| formula | symmetry | system | theory | remark | result |
|---|---|---|---|---|---|
| substrate-free ZrO2 film 2 cation layers thick, cut parallel to the (-111) plane of the monoclinic P21/c crystal | - | no adsorbates | one-shot HSE06 on r2SCAN+rVV10 orbitals and geometries | not checked against measurements | surface formation energy (mean of both faces) 1.0 J m-2; relative energy ΔE referenced to monoclinic P21/c bulk 704.0 meV per cation |
| unsupported 6-cation-layer Hf0.5Zr0.5O2 (010) slab cleaved from the antipolar Pbca phase | - | indices for lattice parameters 10.0, 5.2 and 5.1 Å, cation planes alternately Hf and Zr, ε_biaxial = +1.5%, pristine surfaces | r2SCAN on r2SCAN+rVV10 geometries | not checked against measurements | surface formation energy (mean of both faces, relative to the equally strained crystal) 1.7 J m-2; formation energy from unstrained monoclinic (P21/c) bulk 510.2 meV per cation; energy of the corresponding bulk at the same strain with respect to unstrained monoclinic (P21/c) bulk 53.8 meV per cation; absolute difference in E_vac between the top and bottom surfaces 0.04 eV |
| a free-standing (101) film of 6 cation layers cut from tetragonal (P42/nmc) HfO2 | - | indexed on a 3.6 × 3.6 × 5.2 Å cell, 1×2 cell, bare | LDA on r2SCAN+rVV10 geometries | not checked against measurements; it may have no barrier to the lower form; only metastable | surface formation energy (mean of both faces) 1.5 J m-2; relative energy ΔE referenced to monoclinic P21/c bulk 454.0 meV per cation; absolute difference in E_vac between the top and bottom surfaces 0.00 eV |
| a free-standing (101) film of 2 cation layers cut from rutile (P42/mnm) TiO2 | - | bare | r2SCAN on r2SCAN+rVV10 geometries | not checked against measurements | surface formation energy (mean of both faces) 1.1 J m-2; absolute difference in E_vac between the top and bottom surfaces 0.00 eV |
| (111) HfSi surface | Pnma, orthorhombic | outer planes as cut: Hf/Si/Hf/Hf at depths of 0.0/0.1/0.4/0.7 Å, axes: 6.9 × 3.8 × 5.2 Å | rev-vdW-DF2 | not checked against measurements | surface formation energy (at mid-range chemical potentials) 2.4 J m-2; surface formation energy (Si-poor limit) 2.2 J m-2; surface formation energy (Si-rich limit) 2.5 J m-2 |
| a free-standing (01-12) film of 8 cation layers cut from α (corundum, R-3c) Al2O3 | - | indexed on a 4.8 × 4.8 × 13.0 Å cell, with 1 HF taken up on each face per 24 Å² cell | r2SCAN+rVV10 | not checked against measurements | surface formation energy (mean of both faces, relative to the crystal and free HF at 0 K) 0.7 J m-2; energy with respect to the bulk α phase (corundum, R-3c) and gas-phase HF at 0 K 126.0 meV per cation; binding energy per adsorbed HF relative to the pristine film (negative for favorable binding) -2.311 eV |
| (110) NbAl3 surface | I4/mmm, tetragonal | outer planes as cut: AlNb/Al2/AlNb/Al2 at depths of 0.0/1.4/2.7/4.1 Å, axes: 3.8 × 3.8 × 8.6 Å | rev-vdW-DF2 | not checked against measurements | surface formation energy (at mid-range chemical potentials) 2.7 J m-2; surface formation energy (Al-poor limit) 2.5 J m-2; surface formation energy (Al-rich limit) 2.9 J m-2 |
| (0001) Ti5Si3 surface | P63/mcm, hexagonal | outer planes as cut: Ti3Si3/Ti2/Ti3Si3/Ti2 at depths of 0.0/1.3/2.6/3.8 Å | rev-vdW-DF2 | not checked against measurements | surface formation energy (at mid-range chemical potentials) 2.1 J m-2; surface formation energy (Si-poor limit) 2.2 J m-2; surface formation energy (Si-rich limit) 2.0 J m-2 |